ordered Ga0.75Al0.25P (P-43m, #215), aluminum-site silver (AgAl), ordered phase of the alloy | r²SCAN | distance from the Ag atom to its nearest neighbour, P (charge +1): 2.47 Å | displacement of the Ag atom from the lattice site (charge +1): 0.01 Å | distance from the Ag atom to its nearest neighbour, P (charge -1): 2.43 Å | displacement of the Ag atom from the lattice site (charge -1): 0.02 Å | distance from the Ag atom to its nearest neighbour, P (charge -2): 2.43 Å | displacement of the Ag atom from the lattice site (charge -2): 0.01 Å